Simulation summary

YbPdZn in Pnma, (001) surface, 15.6 Å film; GGA-PBEsol; surface energy per unit area: 1.3 J/m2